DFT results

Cu-Zn compound Cu7Zn2 in P-62m, hexagonal, neutral vacant copper site (11-fold site), 27-atom host supercell
functional: PBEsol
DOS within ~0.4 eV of EF: 0.299 states/eV per atom

nickel aluminum silicide (Ni9Al2Si) in P4/mmm, tetragonal
functional: PET-OMat-S (machine-learned potential)
atomic volume: 11.0 Å³/atom

thallium palladium mercury chloride (Tl2PdHgCl6) in C2/m, monoclinic, lead at the thallium position, site fraction 1/6
functional: r2SCAN
energy of substitution: 0.24 eV

barium strontium ruthenium oxide (BaSrRu2O6) in I-42m, tetragonal, (100) surface, 8.3 Å slab
functional: r2SCAN
DOS within ~0.2 eV of EF: 0.254 states/eV per atom
spin polarization near the Fermi level: -39.54 %
maximum site-projected spin moment: 1.251 μ_B

francium cadmium phosphide (FrCdP) in P4/nmm, tetragonal, (100) surface, 20.2 Å slab
functional: PBEsol
ionization energy: 2.98 eV

Ni-Cu-Al compound Ni2CuAl in I4/mmm, tetragonal, (100) surface, 3.7 Å slab
functional: mBEEF
remark: doubtful: it includes the strain energy of another functional's geometry
surface energy σ: 2.10 J/m^2

WFe3Si2 in P4/mmm
functional: MS2
computed band-gap energy: 0.00 eV

Al3Ga3N5P in Cm, monoclinic, neutral vacant nitrogen site (site 4 of 5), 36-atom host supercell
functional: PBEsol
DOS within ~0.4 eV of EF: 0.099 states/eV per atom